At the PBE level, a neutral Al vacancy in In2GaAlAs4 (Pmm2) (32-atom cell, from the pure elements) shows a defect formation energy of 3.65 eV.
According to rev-vdW-DF2, a nanosheet of SrBiS2F (P4/nmm, No. 129) (1 ML) has a conduction band minimum below the vacuum level of 4.51 eV.
According to PBE, palladium on the cobalt site (site 1 of 2) in RuCo4Si10 (C2/m, No. 12) (1 in every 8 substituted) has an electronic DOS in a window of about ±0.4 eV centered on the Fermi energy of 0.393 states/eV per atom.
At the PBE level, the (001) facet of titanium nitride (TiN) (thickness t = 10.6 Å) shows an avg. NN distance rNN of 2.080 angstrom, a slab thickness between the outermost nuclei of 8.625 angstrom and a shortest interatomic distance d_min of 2.009 angstrom.